- N(CH3)2 on Si-terminated Mo3Si(110): rev-vdW-DF2 shortest bond from adsorbate N to surface Si 1.86 Å, shortest bond from adsorbate N to surface Mo 2.39 Å, longest C-H bond length within the adsorbate 1.10 Å, C-N bond length within the adsorbate 1.48 Å
- bare Ir(111), surface Ir atom (bonded to 9 Ir, and to Al of the adsorbate; level with the adsorbate-free surface's top heavy atom) beside intact adsorbed AlMe2Cl, coverage 0.98 per nm²: r2SCAN+rVV10 (remark: partly dissociated, with a bond stretched by over 18%) shortest bond length Ir-Ir 2.65 Å, longest bond length Ir-Ir 2.82 Å, bond length Ir-Al (to the adsorbate) 2.46 Å
- SiC in F-43m, Hf_Si at the (111) extrinsic stacking fault, charge 0: r²SCAN Bader charge of Hf (on the site nearest the fault plane) 2.10 e, distance from Hf to its nearest atom (on the site nearest the fault plane) 2.092 Å, Bader charge of Hf (far from the fault) 2.07 e, distance from Hf to its nearest atom (far from the fault) 2.087 Å, relaxation volume (far from the fault) 10.2 Å³
- amorphous Si3N4 with 4.3 NH2 and 4.3 NH per nm², reaction [C11H19O2]* + HfCl4 → Cl* + [C11H19O2]HfCl3 at a full inhibitor layer of 2,2,6,6-tetramethyl-3,5-heptanedione (enol) (bound by Hthd + NH2* → C11H19O2* + NH3; 1.7 per nm²), less one molecule per cell,, 1.16 nm² cell, gas at 10 Pa: transition-state theory on HSE06-D3(BJ)//r2SCAN+rVV10 (remark: not checked against measurements; its edge-sharing tetrahedra may be unusually reactive; one patch of a glass that a learned potential made; the reference layer relaxed to a lower form; the slab has a lower form; with estimated vibrations) log10 of the rate constant of the reaction from the adsorbed state in s⁻¹ (250 °C) -13.4
- an O vacancy with added F near the interface of Si4O5N2 on Si(001), 0.3 Å into the amorphous Si4O5N2 from interface 1: r²SCAN (remark: one site in one model; the same calculation in HSE06 missed its lab check) transition level above valence band of Si (0/-1) 0.64 eV
- monoclinic HfO2, substitutional selenium impurity at the oxygen site, on the O site with 3 Hf neighbours at a mean 2.08 Å, net spin 1 μB at charge +1 and 0 μB at charge 0: HISS (remark: it has rearranged away from the named sites; one charge is never the lowest (negative U); such values missed their lab check) vertical emission energy if radiative (electron capture at charge +1) 2.75 eV, vertical photoionization energy (electron release from charge 0) 5.21 eV
- CH2C(CH2)NC adsorption on Ni-terminated δ-Ni2Si(100), axes ordered b < a < c: rev-vdW-DF2 (remark: this method missed its lab check) formation energy (against CH4(g), NH3(g) and H2(g)) 4.83 eV
- the gas-phase dissociative electron attachment e⁻ + SnMe3(NMe2) → SnMe3⁻ + NMe2: PBE0-D3(BJ)//ωB97X-D3(BJ) (remark: not checked against measurements) thermochemical threshold energy at 0 K 1.09 eV
- RhAl (CsCl prototype), Σ3 (112)[1-10] symmetric tilt grain boundary, P on Al site, substituting on the most compressed Al site, one solute atom per 0.87 nm²: r²SCAN (remark: not checked against measurements) segregation energy from a substitutional site in bulk RhAl (negative if bound) -0.55 eV
- aqueous Si(OH)3-CH2SiH3 + H2O reaction (Si–C cleavage, cluster model of SiC or SiCO), no further explicit waters, etchant at 1 mol/L, direct path with no adduct: DLPNO-CCSD(T)/CBS//B3LYP-D4 plus ωB97M-V/SMD solvation (remark: this method missed its lab check) Gibbs energy of the reactant complex relative to the separated reactants (25 °C) 9.7 kJ/mol, Gibbs energy of the transition state relative to the separated reactants (Si-O forms, Si-C breaks and H transfer, 25 °C) 214.3 kJ/mol, Gibbs energy of the product complex relative to the separated reactants (25 °C) -65.9 kJ/mol
- Hf0.5Zr0.5O2 (polar orthorhombic Pca2₁) doped with Ca on 3.12% of the cation sublattice and charge-balanced by vacancies on 1.56% of O sites, (111) film at 0% biaxial strain, one quasi-random Zr16Hf15CaO63 cell, uniform polarization reversal with the polar and spacer layers swapping roles: HSE06 on r2SCAN+rVV10 geometries (remark: not checked against measurements) switching barrier 52.9 meV per formula unit
- the reaction Mo((CH3)3CN)2(N(CH3)2)2* → Mo((CH3)3CN)2(CH3NCH2)(N(CH3)2)* + H* on Mo(110) precovered with 9.1 O per nm², 1.75 nm² cell: rev-vdW-DF2 (remark: this method missed its lab check on clean surfaces' barriers; the barrier may be too high, as the path starts above the reactants' lowest state; the layer rearranges into a higher form than its reference, and a lower one may exist) energy of the transition state relative to the gas-phase reactant -2.39 eV, energy of the transition state less that on the clean surface, both relative to the gas 1.87 eV
- CHCOH adsorbed on Rh(211): RPBE//rev-vdW-DF2 (remark: the same calculation in rev-vdW-DF2 missed its lab check) adsorption energy (negative if bound) -2.75 eV, formation energy (against CH4(g), H2O(g) and H2(g)) 2.89 eV
- gas-phase dissociative electron attachment e⁻ + Ta(NtBu)(NMe2)3 → Ta(NtBu)(NMe2)2⁻ + NMe2: ωB97M-V//ωB97X-D3(BJ) (remark: not checked against measurements) thermochemical threshold energy at 0 K 3.47 eV
- gas-phase ion-pair formation e⁻ + Zr(vinyl)(OMe)3 → Zr(OMe)3⁺ + C2H3⁻ + e⁻: r2SCAN-D4//ωB97X-D3(BJ) (remark: not checked against measurements) thermochemical threshold energy at 0 K 8.58 eV
- gaseous SiClBr2I, name: dibromochloroiodosilane: ωB97X-D3(BJ) Si-Cl distance 2.025 Å, Si-Br distance (center to ligand) 2.184 Å, Si-I distance 2.389 Å, Br-Si-Br angle 109 degrees, Br-Si-Cl angle 109 degrees, Br-Si-I angle 110 degrees